Simulation summary

According to DFT-PBE, GeHfO4 (space group F-43m) has a conduction-band effective mass of 0.76 m_0.

According to DFT-PBE, B6N5P (space group R3) (-1.2% biaxial strain in the (0001) plane) has a conduction-band effective mass of 0.41 m_0.

At the DFT-PBEsol level, Na2Cu2SeTe (space group P4mm) shows a conduction-band effective mass of 0.07 m_0.

At the SCAN level, LaSnAlTiO6 (space group F-43m) (+2% uniaxial strain along [111]) shows a conduction-band effective mass of 1.58 m_0.